Calculated properties

Calculations on La on Hf's site next to Mg on Hf's site in HfO2 (Pca21) (charge 0, spin 1/2, about C1 symmetry, nucleus: O with 2 Hf at 2.03 Å and 1 La at 2.37 Å, 2.54 Å from the atom with the most spin) with r2SCAN on HSE06 geometries (remark: the electron may be partly the host's own; the sign means little, as η is near 1) yield an oxygen-17 quadrupole coupling constant (QCC) of 1.20 MHz.

With r2SCAN+rVV10, we obtain for the reaction SiH2Cl2 → SiH2Cl* + Cl* (dissociative adsorption) on bare Re(0001) (1.05 nm² cell) (remark: this method missed its lab check on barriers; a lower path may exist) an activation energy with respect to the adsorbed reactant of 0.37 eV, a transition state energy with respect to the isolated reactants of -2.64 eV and a reverse barrier of 0.94 eV.

With G0W0@ωB97X-D3(BJ)//ωB97X-D3(BJ), we obtain for gaseous AlCl2(OSiH3) (name: dichloro(siloxo)aluminium) an ionization energy of occupied level 1, counted from the highest, degenerate levels grouped of 11.9 eV.

Calculations on a Zn atom (bonded to 4 O; 3.89 Å from the defect) at an O vacancy with one H 2.1 Å away (charge -1; as H on metal; the missing O was bonded to 2 Ga and 1 Zn; the metals nearest to the vacant site are Ga at 1.4 Å, Ga at 1.4 Å, Zn at 2.1 Å, In at 3.1 Å and Zn at 3.1 Å) in amorphous In-Ga-Zn oxide (In:Ga:Zn = 1:1:2) with HSE06 on r2SCAN geometries (remark: such values missed their lab check; a learned potential made the glass; metals trap two of the electrons, and in HSE06 such forms are almost never as stable as charge +1; the sign means little, as η is near 1) yield a C_Q(⁶⁷Zn) of -18.1 MHz.

With r2SCAN+rVV10 on rev-vdW-DF2 geometries, we obtain for an ordered monolayer of the carboxylic acid C8H8O2 (R-COOH → RCOO* + ½ H2, R = benzyl) on clean Co(0001) (4.76 molecules per nm², 2 per cell) (remark: not checked against measurements) an average reaction energy per adsorbate (uncoated surface and gas as reference, negative = favourable) of -1.51 eV and a Φ_bare of 5.10 eV.

Calculations on a W dopant on a Ga site in gallium monoarsenide (GaAs) (charge 0, spin 1/2, about D2d symmetry, nucleus: As with 4 Ga at 2.45 to 2.46 Å, 4.7 Å from the atom with the most spin, mean of 4 alike) with r2SCAN on HSE06 geometries (remark: the ground state is unsure) yield a ⁷⁵As nuclear quadrupole coupling constant of -3.29 MHz and an atomic spin population (Voronoi partitioning) of 0.000 electrons.

With HSE06 on r2SCAN geometries, we obtain for a Zn atom (bonded to 3 O at 1.86 to 1.88 Å) in a-In-Zn-O (cation ratio In:Zn = 1:5) (defect-free, quenched sample 6) (remark: such values missed their lab check; a learned potential made the glass) a C_Q(⁶⁷Zn) of 56.3 MHz.

Calculations on the gas-phase ligand exchange Cu(dmap)2 + SiH(CH3)3 → CuH(dmap) + Si(CH3)3(OCH(CH2N(CH3)2)(CH3)) (dmap: 1-dimethylamino-2-propoxide) with transition-state theory with Eckart tunneling on ωB97M-V//ωB97X-D3(BJ) (remark: not checked against measurements) yield a log10 of the fraction of collisions leading to reaction at 100 °C (high-pressure limit) of -12.7, a log10 of the fraction of collisions leading to reaction at 200 °C (high-pressure limit) of -11.5, a log10 of the fraction of collisions leading to reaction at 300 °C (high-pressure limit) of -10.6 and a log10 of the fraction of collisions leading to reaction at 400 °C (high-pressure limit) of -10.0.